Simulation summary

DFT-LDA predicts that ZrTiSi4 in Pmma, orthorhombic (remark: doubtful: it includes the strain energy of another functional's geometry) has an E_form of -0.7 eV per atom.
r2SCAN meta-GGA predicts that V2Cr3MoMn6 in I4mm, tetragonal (remark: doubtful: a missing or small moment may come from starting with too little spin, or none) has an E_form of 0.2 eV per atom.
r2SCAN meta-GGA gives LaMnRuP2 in I-4m2, tetragonal (remark: doubtful: it includes the strain energy of another functional's geometry) an E_form of -1.0 eV per atom.
r2SCAN meta-GGA gives CuPS3 in C2/m, monoclinic an E_form of -0.3 eV per atom.
DFT-LDA predicts that Ti4Zn2Al3Ga3 in Cm, monoclinic (remark: doubtful: it includes the strain energy of another functional's geometry) has an E_form of -0.5 eV per atom.
DFT-LDA predicts that Si2GeSn in P2/m, monoclinic (remark: doubtful: it includes the strain energy of another functional's geometry) has an E_form of 0.1 eV per atom.
HSE06+D3(BJ) gives Nb2WVS8 in Pmm2, orthorhombic (remark: doubtful: it includes the strain energy of another functional's geometry) an E_form of -1.2 eV per atom.
r2SCAN meta-GGA gives MgCd2Hg2O5 in C2/m, monoclinic an E_form of -1.2 eV per atom.
DFT (PBEsol) gives Na6TeSeH2 in Fm-3m, cubic an E_form of -0.7 eV per atom.
WC gives MgCdS2 in Pna21, orthorhombic (remark: doubtful: it includes the strain energy of another functional's geometry) an E_form of -1.0 eV per atom.
rVV10 gives In2Sb2Se3Te3 in C2/m, monoclinic an E_form of -0.2 eV per atom.
HSE06 hybrid DFT predicts that Ta5Nb2N7 in P-6m2, hexagonal (remark: doubtful: it includes the strain energy of another functional's geometry) has an E_form of -1.3 eV per atom.
PET-MAD-S 1.6+D3(BJ) (machine-learned potential) predicts that Cs2PtF4BrCl in I4mm, tetragonal has an E_form of -2.1 eV per atom.
r2SCAN+D3(BJ) predicts that Zr4Ni3PdBi4 in Fmm2, orthorhombic has an E_form of -0.4 eV per atom.
r2SCAN meta-GGA gives RhCu5Al6 in Cmmm, orthorhombic an E_form of -0.4 eV per atom.
PET-MAD-S 1.6 (machine-learned potential) predicts that AgCuIn2TeS3 in Cm, monoclinic has an E_form of -0.5 eV per atom.
DFT (PBEsol) gives AcZn2VN4 in I-42m, tetragonal an E_form of -0.7 eV per atom.
HSE06 hybrid DFT predicts that Rb2MgCl2I2 in I4/mmm, tetragonal has an E_form of -1.8 eV per atom.
PET-OMat-S (machine-learned potential) gives Hf4RhPd in Cmmm, orthorhombic an E_form of -0.6 eV per atom.
DFT (PBEsol) predicts that V2TaNb2C5 in C2/m, monoclinic has an E_form of -0.6 eV per atom.
r2SCAN+D3(BJ) predicts that a sheet of AgNCO in P21/m (1 layer) has an E_form of -0.2 eV per atom.
DFT-LDA gives Zn6Se5Te in P31m, trigonal (remark: doubtful: it includes the strain energy of another functional's geometry) an E_form of -0.6 eV per atom.
r2SCAN meta-GGA predicts that Ba3Pb5Si4O16 in Pm, monoclinic has an E_form of -2.5 eV per atom.
DFT (PBEsol) predicts that η-TiNi3 has an E_form of -0.5 eV per atom. Experiment gives it a formation enthalpy of -140 kJ/mol (DO24).
r2SCAN meta-GGA predicts that TaNb4Ti2C7 in R-3m has an E_form of -0.8 eV per atom.
r2SCAN+rVV10 gives Hf5NbRu4 in P4/mmm an E_form of -0.7 eV per atom.
BEEF-vdW gives AlGa5Si6P6 in Cm, monoclinic an E_form of -0.3 eV per atom.
HSE06 hybrid DFT predicts that ZrTiFe2H2 in C2/m, monoclinic (remark: doubtful: a missing or small moment may come from starting with too little spin, or none) has an E_form of 0.1 eV per atom.
r2SCAN meta-GGA predicts that FrLi2AgS2 in C2/m has an E_form of -1.0 eV per atom.
SOGGA gives Au3InSb2 in I4/mmm, tetragonal (remark: doubtful: it includes the strain energy of another functional's geometry) an E_form of -0.1 eV per atom.
DFT-LDA predicts that SnNi2SeS2 in C2/m (remark: doubtful: it includes the strain energy of another functional's geometry) has an E_form of -0.5 eV per atom.
DFT (PBEsol) gives Ti4ZnGe7 in I-4m2, tetragonal an E_form of -0.5 eV per atom.